Calculated properties

HSE06 on r²SCAN geometries gives an O atom (bonded to 2 In, 1 Ga and 1 Zn; to 1 In, 1 Ga and 1 Zn without the defect; 2.98 Å from the defect) at an O vacancy (charge +2; the missing O was bonded to 1 In and 1 Ga; nearest metals In at 2.4 Å, Ga at 2.5 Å, In at 3.0 Å, Ga at 3.3 Å and Zn at 3.3 Å) in amorphous InGaZnO4 of low density (4.75 g/cm³) (remark: such values missed their lab check; a learned potential made the glass; includes a lasting rearrangement of the glass) a quadrupole coupling C_Q of ¹⁷O of -2.31 MHz.